Computed values

1. an N vacancy with added H near the interface of pseudomorphic Al0.25Ga0.75N on GaN(0001), 1.0 Å into the Al0.25Ga0.75N from interface 1, the Ga face, (0001), of GaN against Al0.25Ga0.75N: hybrid DFT (HSE06) (remark: one site in one model; this method missed its lab check) isotropic Ga-69 hyperfine coupling of the atom with the most spin (charge state +1) 788.6 MHz
2. V_N defect in the interface region of HfO2 on GaN(0001), 4.1 Å into GaN from interface 1, Ga-polarity (0001) face of GaN touching HfO2, 4 bonds to Ga: hybrid DFT (HSE06) (remark: one site in one model; this method missed its lab check) isotropic Ga-69 hyperfine coupling of the atom with the most spin (charge state 0) 859.6 MHz
3. substitutional O replacing the dangling-bond As of the Ga3 back-bonded site near the HfO2–GaAs(110) interface, in GaAs, 1.1 Å from interface 2 (lower (110) face of GaAs, against HfO2): hybrid DFT (HSE06) (remark: one site in one model; this method missed its lab check) isotropic Ga-69 hyperfine coupling of the atom with the most spin (charge state -1) 1798.6 MHz
4. interstitial hydrogen close to the interface between SiO2 and GaN(1-100), 2.1 Å inside a-SiO2 from interface 1, coordinated by 1 O (q = +1) or 1 Ga (q = -1): hybrid DFT (HSE06) (remark: one site in one model; the H stays a proton, with its electrons on the stack's own atoms; this method missed its lab check) isotropic Ga-69 hyperfine coupling of the atom with the most spin (charge state 0) 4461.8 MHz
5. an O vacancy with added H near the interface of Al2O3 on Al0.25Ga0.75N(0001), 0.8 Å into the amorphous Al2O3 from interface 1, the Ga face, (0001), of Al0.25Ga0.75N against Al2O3: hybrid DFT (HSE06) (remark: one site in one model; the passivant doesn't stay bonded at the defect; this method missed its lab check) isotropic Ga-69 hyperfine coupling of the atom with the most spin (charge state +2) 1394.7 MHz
6. interstitial Ga atom in the vicinity of the a-Al2O3/a-InGa3Zn2O8 interface, site in a-Al2O3 at 5.2 Å from interface no. 2, coordinated by 4 O in the +3 state and by 1 O in the +1 state: hybrid DFT (HSE06) (remark: one site in one model; this method missed its lab check) isotropic Ga-69 hyperfine coupling of the atom with the most spin (charge state +2) 5953.6 MHz
7. V_O–H pair near the Al2SiO5/GaN(0001) heterointerface, GaN(0001)/a-Al2SiO5, Ga face, interface 1, distance 0.8 Å into a-Al2SiO5: hybrid DFT (HSE06) (remark: one site in one model; the passivant doesn't stay bonded at the defect; this method missed its lab check) isotropic Ga-69 hyperfine coupling of the atom with the most spin (charge state +2) 2259.0 MHz
8. an N vacancy near the interface of SiO2 on the polar faces of Al0.25Ga0.75N, 3.9 Å into the Al0.25Ga0.75N from interface 1, the metal face, (0001), of Al0.25Ga0.75N against SiO2, at a site bonded to 2 Al + 2 Ga: hybrid DFT (HSE06) (remark: one site in one model; this method missed its lab check) isotropic Ga-69 hyperfine coupling of the atom with the most spin (charge state 0) 1545.6 MHz